Computed values

Hf3MoN6 (Pna21) was studied in r²SCAN, where its density equals 9.15 g/cm^3, its energy relative to the most stable decomposition products equals 112 meV per atom and its E_coh equals 6.68 eV per atom.